At the r2SCAN+rVV10 level, C₁₄H₁₇NO₅ [P2₁] shows a per-atom electron population of the occupied C(2p) states of 2.8, a centre of gravity of the occupied C 2p states with respect to the top of the valence band of -4.54 eV, a per-atom electron population of the occupied H(1s) states of 0.7, a centre of gravity of the occupied H 1s states with respect to the top of the valence band of -5.03 eV, a per-atom electron population of the occupied O(2p) states of 4.4 and a centre of gravity of the occupied O 2p states with respect to the top of the valence band of -3.65 eV.